Computed values

The neutral H_{i} defect in GeSi4C in Imm2 (30-site supercell, all Δμ = 0 relative to the elemental phases) was studied in DFT (PBEsol) (remark: doubtful: it includes the strain energy of another functional's geometry), where its formation energy equals 0.18 eV.
A neutral Ti vacancy in HfTiO4 in I-4m2 (30-atom cell, from the pure elements) was studied in PET-OMat-S (machine-learned potential), where its formation energy equals 15.47 eV.
Within DFT (PBEsol), the neutral As_{i} defect in AlInPAs in R3m (28-site supercell, all Δμ = 0 relative to the elemental phases) is found to have a formation energy of 2.83 eV.
Within DFT (r2SCAN), the neutral V_{In} defect (next to 1 As and 3 P) in AlIn2P2As in P3m1 (24-site supercell, all Δμ = 0 relative to the elemental phases) (remark: doubtful) is found to have a formation energy of 4.31 eV.
Within PBE+D3(BJ), a neutral In-on-Ga antisite in InGaAl2O6 in R3 (40-atom cell, from the pure elements) (remark: doubtful: it includes the strain energy of another functional's geometry) is found to have a formation energy of 0.80 eV.
The neutral Li_{i} defect in ZnCd3S4 in P1 (32-site supercell, all Δμ = 0 relative to the elemental phases) was studied in DFT (PBE) (remark: doubtful: it includes the strain energy of another functional's geometry), where its formation energy equals 0.39 eV.
The neutral As_{Sb} defect in GaInAsSb in Pmm2 (32-site supercell, all Δμ = 0 relative to the elemental phases) was studied in DFT (PBEsol), where its formation energy equals -0.34 eV.
Within PBE+D3(BJ), the neutral Sb_{Te} defect (site 3 of 5) in BiSb3SeTe5 in Cm (30-site supercell, all Δμ = 0 relative to the elemental phases) is found to have a formation energy of 0.79 eV.
Within DFT (PBE), the neutral Hg_{Te} defect in Hg2STe in P-4m2 (32-atom supercell at -0.5% equibiaxial strain parallel to (001), pure elements as reservoirs) is found to have a formation energy of 1.01 eV.
Within DFT (LDA), the neutral V_{Te} defect (site 4 of 4) in Mo3WTe8 in Imm2 (24-site supercell, all Δμ = 0 relative to the elemental phases) (remark: doubtful: it includes the strain energy of another functional's geometry) is found to have a formation energy of 3.30 eV.
Within DFT (r2SCAN), the neutral V_{Sc} defect in CuScOTe in Pmm2 (32-site supercell, all Δμ = 0 relative to the elemental phases) (remark: doubtful: it includes the strain energy of another functional's geometry) is found to have a formation energy of 5.72 eV.
The neutral V_{Li} defect in LiNaAsPN4 in I-4 (32-site supercell, all Δμ = 0 relative to the elemental phases) was studied in DFT (PBEsol), where its formation energy equals 4.11 eV.
The neutral Y_{Sc} defect in YScO3 in C2/m (30-site supercell, all Δμ = 0 relative to the elemental phases) was studied in DFT (PBE) (remark: doubtful: it includes the strain energy of another functional's geometry), where its formation energy equals 0.35 eV.
Within DFT (PBEsol), the neutral W_{Al} defect (site 4 of 5) in Al10MoW in P312 (36-site supercell, all Δμ = 0 relative to the elemental phases) (remark: doubtful: it includes the strain energy of another functional's geometry) is found to have a formation energy of 1.05 eV.
Within DFT (LDA), a neutral O vacancy in rutile TiO2 in P42/mnm (24-atom cell, O-rich) is found to have a formation energy of 5.28 eV.
Within MACE-MPA-0 (machine-learned potential), a neutral N vacancy in Ti4C3N in Pm-3m (32-atom cell, from the pure elements) is found to have a formation energy of 2.79 eV.
Within PBE+D3, the neutral P_{i} defect in AlGa5P3Sb3 in P3m1 (36-site supercell, all Δμ = 0 relative to the elemental phases) (remark: doubtful: it includes the strain energy of another functional's geometry) is found to have a formation energy of 1.60 eV.
A neutral Mo interstitial in WMoSe2Te2 in P3m1 (24-atom cell, from the pure elements) was studied in DFT (r2SCAN) (remark: doubtful: it includes the strain energy of another functional's geometry), where its formation energy equals 4.90 eV.
Within PET-MAD-S 1.6 (machine-learned potential), the neutral V_{Sn} defect (site 2 of 2) in SnSi2 in P3m1 (Sn-rich limit, 24-atom supercell) is found to have a formation energy of 1.82 eV.
Within DFT (PBEsol), the neutral Si_{N} defect (site 2 of 4) in ZnMgSi2N4 in P2_1 (32-site supercell, all Δμ = 0 relative to the elemental phases) (remark: doubtful: it includes the strain energy of another functional's geometry) is found to have a formation energy of 6.01 eV.
Within DFT (r2SCAN), a neutral Cd vacancy in cubic RbCdF3 in Pm-3m (40-atom cell, from the pure elements) is found to have a formation energy of 7.82 eV.
The neutral Li_{i} defect in Ge3Sn in P-4m2 (Ge-rich limit, 32-atom supercell) was studied in MACE-MPA-0 (machine-learned potential), where its formation energy equals -0.26 eV.
The neutral Zr_{i} defect in HfZrO4 (HZO) in I4_1/a (24-site supercell, all Δμ = 0 relative to the elemental phases) was studied in DFT (PBE) (remark: doubtful: it includes the strain energy of another functional's geometry), where its formation energy equals 4.03 eV.
Within MACE-MPA-0+D3(BJ) (machine-learned potential), a neutral S vacancy (site 2 of 2) in Hf3S4Se2 in P-3m1 (36-atom cell, from the pure elements) is found to have a formation energy of 3.82 eV.